DFT results

crystal, symmetry, system, theory, remark, result
triclinic GaIn7Se4S4, P1, "V(In)[0] center (site 2 of 7), 32 atoms per supercell", LDA, doubtful, net magnetic moment of the simulation cell (spin only) 0.207 Bohr magnetons; max. atomic spin moment ms 0.069 Bohr magnetons
monoclinic Al7GaP3As5, Pm, "V(As)[0] center (site 4 of 5), 32 atoms per supercell", LDA, "doubtful: the moment doesn't fit the electron count, so bands are partly filled on this k-mesh", net magnetic moment of the simulation cell (spin only) 0.730 Bohr magnetons; max. atomic spin moment ms 0.042 Bohr magnetons
monoclinic GdNbO4 (gadolinium niobate), C2/c, "H(O) center (4-fold site), H doping level: 12.5%", r²SCAN, -, net magnetic moment of the simulation cell (spin only) 15 Bohr magnetons; max. atomic spin moment ms 6.930 Bohr magnetons
trigonal Mg2SiO4 (magnesium orthosilicate), P-3m1, "B(Si) center, on 1 of 6 sublattice sites", r2SCAN+rVV10, -, net magnetic moment of the simulation cell (spin only) 1 Bohr magnetons; max. atomic spin moment ms 0.251 Bohr magnetons
Ag2Ga2STe3, C2, "P substituting for Te (site 1 of 2), 1 in 12", GGA-PBEsol, "doubtful: the moment doesn't fit the electron count, so bands are partly filled on this k-mesh", net magnetic moment of the simulation cell (spin only) 0.778 Bohr magnetons; max. atomic spin moment ms 0.159 Bohr magnetons
orthorhombic MnMg2CaSe4, Fmmm, "V(Mn)[0] center, 32 atoms per supercell", r²SCAN, -, net magnetic moment of the simulation cell (spin only) 3 Bohr magnetons; max. atomic spin moment ms 4.492 Bohr magnetons
tetragonal GaAuSe2, P42/m, "As(Se) center, on 1 of 16 sublattice sites", r²SCAN, -, net magnetic moment of the simulation cell (spin only) 1 Bohr magnetons; max. atomic spin moment ms 0.309 Bohr magnetons
orthorhombic Sr2SnO4 (strontium orthostannate), Cmce, "Nb(Sn) center, on 1 of 4 sublattice sites", r²SCAN, -, net magnetic moment of the simulation cell (spin only) 1 Bohr magnetons
Ca4Al6O13, I-43m, "Y substituting for Ca, 1 in 8", r2SCAN+D3(BJ)-ATM, doubtful, net magnetic moment of the simulation cell (spin only) 0.384 Bohr magnetons; max. atomic spin moment ms 0.004 Bohr magnetons
monoclinic NbLaBa2O6, C2/m, "P(O) center (5-fold site), on 1 of 24 sublattice sites", GGA-PBEsol, -, net magnetic moment of the simulation cell (spin only) 1 Bohr magnetons; max. atomic spin moment ms 0.454 Bohr magnetons
monoclinic SnCrRbSe4, Pm, "Ga(Sn) center, on 1 of 4 sublattice sites", r2SCAN+rVV10, -, net magnetic moment of the simulation cell (spin only) 11 Bohr magnetons; max. atomic spin moment ms 3.007 Bohr magnetons
rhombohedral LaSAt, R-3m, "Cl(S) center, on 1 of 8 sublattice sites", r2SCAN+D3(BJ), -, net magnetic moment of the simulation cell (spin only) 1 Bohr magnetons; max. atomic spin moment ms 0.074 Bohr magnetons